cubic iron vanadate (FeVO4) in F-43m, No. 216 / r2SCAN / net magnetic moment μ 0.00 Bohr magnetons per atom